Simulation summary

Within PET-OMat-S (machine-learned potential), tetragonal CaRu2P2 in I4/mmm, No. 139 (on the lattice of CaCo2P2) is found to have a lowest zone-centre optic mode frequency (negative when imaginary) of 153.4 cm-1.
tetragonal Al5P2As3 in I-4m2, No. 119 was studied in PET-OMAD-S (machine-learned potential), where its arithmetic mean of the Voigt and Reuss shear moduli equals 38.37 GPa, its Young's modulus (Voigt–Reuss–Hill average) equals 98.05 GPa, its stiffness matrix element C11 equals 132.4 GPa, its stiffness matrix element C12 equals 31.93 GPa, its stiffness matrix element C13 equals 56.35 GPa and its stiffness matrix element C33 equals 106.9 GPa.
AgCuIn2Te4 in I-4 (at 3 GPa) was studied in GGA-PBEsol (remark: without LO-TO splitting), where its maximum zone-center phonon frequency (no LO-TO splitting) equals 195 cm-1.
HfAlS in P4/nmm (on the lattice of HfGaS) was studied in r2SCAN+rVV10, where its computed band gap E_g equals 0.00 eV.